Calculated properties

HSE06 run on Pb4SnS4Se (Imm2) finished: calculated minimum direct band gap = 0.531 eV
HSE06 run on BaCuPS4 (I-4), (100) surface, 13.5 Å thin film finished: calculated minimum direct band gap = 3.393 eV